Simulation summary

a-Al₂O₃ slab with 7.2 surface OH per nm², MoO2Cl2 adsorbed on a full inhibitor layer of butanoic acid (bound by nPrCOOH + OH* → C4H7O2* + H2O; 4.5 per nm²), less one molecule per cell,, 1.11 nm² cell by r2SCAN+rVV10 (remark: one patch of a glass that a learned potential made; the reference layer relaxed to a lower form; the slab has a lower form) -> nearest-neighbour distance from the molecule's O to surface H 1.80 Å, shortest distance from the molecule's Mo to an inhibitor's O 2.10 Å, elevation of the precursor's Mo above the highest non-hydrogen atom of the undisturbed layer -1.5 Å, net Bader charge of the adsorbed molecule -0.15 e
amorphous HfO2 with 6.7 OH per nm², Hf(NO3)4 adsorbed on a full inhibitor layer of acetylacetone (enol) (bound by Hacac + OH* → C5H7O2* + H2O; 3.3 per nm²), 1.19 nm² cell by r2SCAN+rVV10 (remark: one patch of a glass that a learned potential made) -> nearest-neighbour distance from the molecule's O to surface H 2.16 Å, elevation of the precursor's Hf above the highest non-hydrogen atom of the undisturbed layer 2.0 Å, net Bader charge of the adsorbed molecule -0.07 e
amorphous Si3N4 with 4.3 NH2 and 4.3 NH per nm², bis(1-dimethylamino-2-propoxo)nickel adsorbed, 2.33 nm² cell by r2SCAN+rVV10 (remark: a lower, reacted state exists; one patch of a glass that a learned potential made; the slab has a lower form) -> nearest-neighbour distance from the molecule's O to surface H 2.08 Å, net Bader charge of the adsorbed molecule 0.02 e
Si(100)-(2×1), with one OH and one H on each dimer, and every OH on the same side of the row, methoxo(methyl)bis(methylcyclopentadienyl)hafnium adsorbed, 1.18 nm² cell by r2SCAN+rVV10 -> nearest-neighbour distance from the molecule's O to surface H 1.74 Å, maximum adsorption-induced Hf–O bond stretching in the molecule 4 %
TiN(111), with a full layer of O in the places of the next N, and H on one O in three, dicarbonyl(cyclopentadienyl)cobalt adsorbed, 0.93 nm² cell by r2SCAN+rVV10 -> nearest-neighbour distance from the molecule's O to surface H 2.25 Å, net Bader charge of the adsorbed molecule 0.06 e
amorphous MoO3 with 4.1 OH per nm² (a model of molybdenum's native oxide), H2O adsorbed on a full inhibitor layer of pyridine (bound by pyridine → C5H4N* + H*; 2.0 per nm²), 1.46 nm² cell by r2SCAN+rVV10 (remark: a structure isn't fully relaxed; its electronic state is in doubt; one patch of a glass that a learned potential made) -> nearest-neighbour distance from the molecule's O to surface H 1.56 Å, nearest-neighbour distance from the molecule's H to surface O 1.77 Å, net Bader charge of the adsorbed molecule 0.03 e
disordered RuO2 layer on Ru(0001), with 3.8 OH per nm² (a model of ruthenium's native oxide), tricarbonyl(1,3-cyclohexadiene)ruthenium adsorbed, 1.57 nm² cell by r2SCAN+rVV10 (remark: a lower, reacted state exists; one patch of a glass that a learned potential made) -> nearest-neighbour distance from the molecule's O to surface H 2.14 Å, net Bader charge of the adsorbed molecule 0.11 e
α-cristobalite SiO2(101) with 4.9 single silanols per nm², Mo(CO)6 adsorbed, 1.63 nm² cell by r2SCAN+rVV10 -> nearest-neighbour distance from the molecule's O to surface H 2.53 Å, net Bader charge of the adsorbed molecule -0.01 e